Calculated properties

Task: estimate the LDA result for Si2CO6 (space group C2) (at 2 GPa).
Answer: average volume per atom 9.8 Å3/atom

Q: What does LDA give for ScIrAs (space group P-62m, #189)?
A: The average volume per atom is 15.9 Å3/atom.

Task: estimate the PBEsol result for NaScTe2 (space group I4/mcm, #140).
Answer: average volume per atom 29.8 Å3/atom

Q: What does MACE-MPA-0 (machine-learned potential) give for SnPbGeSiO8 (space group P2, #3)?
A: The average volume per atom is 10.9 Å3/atom.